First-principles data

Formula & Space group & Functional & Result \\
\hline
Tl2SiF6 (thallium hexafluorosilicate) & #225 & r2SCAN & Tl phonon band center 44 cm⁻¹; Si phonon band center 547 cm⁻¹; F phonon band center 327 cm⁻¹ \\
In2CdGeAs4 & #121 & r2SCAN+rVV10 & Cd phonon band center 99 cm⁻¹; In phonon band center 121 cm⁻¹; Ge phonon band center 187 cm⁻¹; As phonon band center 174 cm⁻¹ \\
infinite-layer FeSrO2 & #123 & r2SCAN+U & Sr phonon band center 142 cm⁻¹; Fe phonon band center 220 cm⁻¹; O phonon band center 352 cm⁻¹ \\
NbBa2Li3N4 & #15 & r2SCAN & Li phonon band center 389 cm⁻¹; Ba phonon band center 94 cm⁻¹; Nb phonon band center 268 cm⁻¹; N phonon band center 400 cm⁻¹ \\
NiAc2O4 & #139 & r2SCAN+U & Ni phonon band center 241 cm⁻¹; Ac phonon band center 102 cm⁻¹; O phonon band center 336 cm⁻¹ \\
Cu3BiS4 & #121 & r2SCAN & Bi phonon band center 83 cm⁻¹; Cu phonon band center 127 cm⁻¹; S phonon band center 236 cm⁻¹ \\
SnFe3Li2O8 & #9 & r2SCAN+U & average phonon frequency 375 cm⁻¹; Debye temperature θ_D from the average phonon frequency 720 K; largest phonon band gap 28 cm⁻¹; ZPVE 69.8 meV atom⁻¹; c_V(298 K) 0.614 J/(g K) \\
Zr2Na5F13 & #12 & r2SCAN & Na phonon band center 185 cm⁻¹; Zr phonon band center 254 cm⁻¹; F phonon band center 287 cm⁻¹ \\